formula  symmetry  case  theory  remark  result
orthorhombic Ba2Rh5Ge4  Fmmm, orthorhombic  -  DFT-LDA  -  density of states N(E) averaged over approximately EF ± 0.4 eV 0.427 states/eV per atom
trigonal Ag2Zn7  P-31m, trigonal  Ag-site Ni, substituted fraction x = 1/6  GGA-PBEsol  -  density of states N(E) averaged over approximately EF ± 0.4 eV 0.285 states/eV per atom
monoclinic In5AlP3Sb3  Cm, monoclinic  Sb-site Te (next to 4 In), substituted fraction x = 1/9  HSE  doubtful: it includes the strain energy of another functional's geometry  substitutional energy 0.29 eV
triclinic Al4GaN3As2  P1, triclinic  -  GGA-PBEsol  -  mixing energy relative to Al5N3As2 and Ga5N3As2 in the C2 structure 19.38 meV/atom
trigonal ordered Cd0.75Zn0.25S0.5Te0.5  P3m1, trigonal  -  CAM-B3LYP  -  computed widest DOS gap near the Fermi level EF 3.426 eV; computed energy gap between occupied and unoccupied states 3.426 eV
Fe3CoNi  R3m  -  r²SCAN  not the ground state  density of states N(E) averaged over approximately EF ± 0.2 eV 0.825 states/eV per atom; DOS spin polarization near EF -68.89 %; maximum local spin moment 2.804 Bohr magnetons
delafossite PdCoO2  -  Pd-site Fe, substituted fraction x = 1/7  r2SCAN+rVV10  doubtful: the run may have ended in a false, metastable or unconverged electronic or spin state  substitutional energy -0.36 eV
trigonal KNiIrCl6  P312, trigonal  -  DFT-LDA  -  maximum local spin moment 1.364 Bohr magnetons
cubic Cu7Zn  Fm-3m, cubic  Zn-site Ga, substituted fraction x = 1/4  HSE  -  density of states N(E) averaged over approximately EF ± 0.4 eV 0.221 states/eV per atom
VRuGa  I4mm  -  SG4  doubtful: it includes the strain energy of another functional's geometry  heat of formation -0.38 eV/atom
monoclinic Ca2CrSbO6  P21/c, monoclinic  (010) surface, 8.3 Å slab  GGA-PBEsol  -  maximum local spin moment 1.742 Bohr magnetons
hexagonal Al3AsSb2  P63mc, hexagonal  (10-10) surface, 7.3 Å slab  HSEsol  -  ionization potential 5.31 eV
hexagonal Y3NiAl3Ge2  P-62m, hexagonal  (10-10) surface, 17.9 Å slab  GAM  -  density of states N(E) averaged over approximately EF ± 0.2 eV 0.430 states/eV per atom
tetragonal ScZr3Sn2  P-4m2, tetragonal  neutral vacant Sn site, 24-atom simulation cell, with respect to the elemental phases  HSE  doubtful: it includes the strain energy of another functional's geometry  formation enthalpy 4.16 eV
Zr2Co2Sn  -  (100)-oriented slab, ~11 Å thick, indexed on the ordered crystal's axes  HISS  -  computed band gap 0.00 eV
rhombohedral Pb2CGe  R3m, rhombohedral  (11-20) surface, 6.1 Å slab  GGA-PBEsol  -  density of states N(E) averaged over approximately EF ± 0.2 eV 0.326 states/eV per atom